DFT results

ThSi (space group P6_3/mmc) (starting prototype: wurtzite) was studied in DFT (r2SCAN), where its near-Fermi-level density of states (DOS, window half-width ≈ 0.2 eV) equals 0.206 states/eV per atom, its mean carrier speed at the Fermi energy equals 3.296 10⁵ m/s and its energy relative to the Pnma phase equals 435.0 meV per atom.
Hf2Ti5N7 (space group C2/m) (43% unlike-species pairs, C2/m ordering) was studied in GFN1-xTB (tight binding), where its total energy minus that of the C2/m configuration in which 52% of pairs are unlike equals 51.50 meV per atom.
InGaPSb (space group R3m) (+1.5% uniaxial strain parallel to [11-20]) was studied in DFT-PBEsol, where its near-Fermi-level density of states (DOS, window half-width ≈ 0.2 eV) equals 0.146 states/eV per atom, its E(ε) − E(0) equals 0.858 meV per atom and its axial stress under uniaxial loading (tensile positive) equals 0.759 GPa.
Within DFT-PBEsol, Na4CuPdF8 (space group P-1) (+1.2% biaxial strain parallel to (001)) is found to have a mean atomic volume of 13 Å³/atom.
coesite (SiO2) (space group C2/c) (-1.5% biaxial strain parallel to (001)) was studied in Vashishta (force field), where its E(ε) − E(0) equals 1.594 meV per atom and its direction-averaged in-plane stress σip (positive for tension) equals -1.468 GPa.
Ba2LaTaO6 (space group Fm-3m) was studied in PET-OMAD-S (machine-learned potential), where its mean atomic volume equals 17 Å³/atom.
Within PET-OMat-S (machine-learned potential), LiMnAs (space group P4/nmm) (-0.5% biaxial strain in the (001) plane) is found to have an E(ε) − E(0) of 0.305 meV per atom and a direction-averaged in-plane stress σip (positive for tension) of -0.615 GPa.
Within DFT-PBE, an ultrathin sheet of InTe is found to have a valence band maximum below the vacuum level of 5.4 eV.